ωB97X-D3(BJ) run on formation of Ti(CH3CH(CH3)O)3(SiH3) and CH3CH(CH3)OH from Ti(CH3CH(CH3)O)4 and SiH4 in the gas phase finished: new Ti–Si bond length in the first product = 2.54 Å, Mayer bond index for the Ti-Si bond formed in the first product = 0.88, Hirshfeld partial charge on the Ti atom of the first product = 0.49 e, length of the newly formed H–O bond in the second product = 0.96 Å, H–O Mayer bond order in the second product (new bond) = 0.98